At the r2SCAN+rVV10 level, one Ne atom in InGaZnO4 with an amorphous structure (at one cell's bottleneck, in a ring of 1 Ga, 1 In, 2 Zn and 4 O atoms, centred 1.48 Å from the nearest atom of the undisturbed glass, closest contact Ne to O 2.21 Å) (remark: a learned potential made the glass; bonds of the glass change) shows a length of the hop over the barrier of 3.0 Å, a largest net move of an atom of the glass in the hop over the barrier of 0.4 Å, a barrier of that single hop from its shallower side (at coarser settings) of 0.70 eV and a barrier of that single hop from its deeper side (at coarser settings) of 0.94 eV.